Calculated properties

formula; symmetry; case; method; remark; specific surface energy [J/m2]
zinc-blende BeTe (110); -; 11.9 Å thick film; LDA; doubtful: it includes the strain energy of another functional's geometry; 0.72
gallium aluminum antimonide (GaAl4Sb5); R3m; (11-20) slab, 8.7 Å thick film; MACE-MPA-0 (machine-learned potential); -; 0.50